First-principles data

## Sc4InN5 (I4/mmm)
PET-OMat-S+D3(BJ) (machine-learned potential) results
volume: 12 Å³/atom

## GeSiP2 (P3m1), at 0.5 GPa
rVV10 results
CBM effective mass: 0.35 m_e

## PtPd3SiGe3 (Pm), on the lattice of PtNi3SiGe3
PBE results
mean nearest-neighbour (NN) spacing: 2.426 angstrom
mean Pd-site bond distance (CN = 10): 2.615 angstrom

## LiLaV2O7 (I-4m2), +3% uniaxial strain along [110], other dimensions held
r2SCAN results
remark: doubtful
hole eff. mass (directional harmonic avg.): 1.487 m_e

## YPb<sub>2</sub>TaO<sub>6</sub> (No. 38), under uniaxial strain of +4.5% in the [010] direction
r²SCAN+rVV10 results
softest optical mode frequency at q = 0 (negative if unstable): 40.99 cm⁻¹

## Li<sub>3</sub>NbS<sub>4</sub> (No. 215)
HSE06@PBE results
calculated VBM–CBM gap: 4.1 eV

## Y<sub>3</sub>Pt<sub>2</sub>Ga<sub>9</sub> (No. 71), +1% (100) biaxial strain
PBE results
longest Pt bond length in the first coordination shell: 2.642 angstrom
out-of-plane strain normal to (100): -0.690 %

## ordered CdSe<sub>0.2</sub>Te<sub>0.8</sub> (No. 12)
PET-OMat-S (machine-learned potential) results
remark: without LO-TO splitting
maximum zone-center phonon frequency (no LO-TO splitting): 121 cm⁻¹